DFT results

Calculations on an O atom (of a hydroxyl; neighbours Ga at 1.90 Å (which has 4 O), Ga at 2.03 Å (5 O); H at 0.978 Å; 0.98 Å from the defect) at interstitial H (charge +1; as a hydroxyl; nearest metals Ga at 2.3 Å, Ga at 2.4 Å, In at 2.6 Å, Ga at 3.0 Å and Ga at 3.0 Å) in amorphous phase of InGaZnO4 (3 K/ps quench) (1 eV broadening, energies calibrated against the measured ZnO peak) with LAK with a full core hole on r2SCAN geometries (remark: such values missed their lab check; a learned potential made the glass) yield an O K-edge absorption onset at a cross section of 0.25 Mb of 533.88 eV, an absorption-weighted mean photon energy ⟨E⟩ at the O K edge from 528 to 548 eV of 539.67 eV, an O K-edge XAS peak position (1st of 2 peaks) of 535.8 eV and an O K-edge absorption peak energy (2nd of 2 peaks) of 539.5 eV.